Crystal & System & Functional & Remark & Adsorption energy relative to that on the clean surface (positive = destabilized) [eV] \\
\hline
Mo(CH2CHCH2)Cp(CO)2 adsorbed on Mo(110) precovered with 11.4 O per nm² & surface cell area 1.75 nm² & RPBE//rev-vdW-DF2 & the same calculation in rev-vdW-DF2 missed its lab check on clean surfaces; the layer rearranges into a higher form than its reference, and a lower one may exist; it may split as it lands; the layer has a lower arrangement that the search missed & 4.18 \\
NH2 adsorbed on Ru(0001) precovered with 1.3 hfac per nm² & 1.59 nm² cell, hfac: hexafluoroacetylacetonate & optB88-vdW//rev-vdW-DF2 & the same calculation in rev-vdW-DF2 missed its lab check on clean surfaces; the clean surface's cell may differ in width & -0.07 \\
adsorbed SiH$_{3}$CH$_{3}$ on the Si-terminated (110) surface of Mo$_{3}$Si at a preadsorbed Si coverage of 8.9 atoms nm⁻² & surface cell area 1.35 nm² & optB88-vdW//rev-vdW-DF2 & the same calculation in rev-vdW-DF2 missed its lab check on clean surfaces; it binds differently on the clean surface & 0.83 \\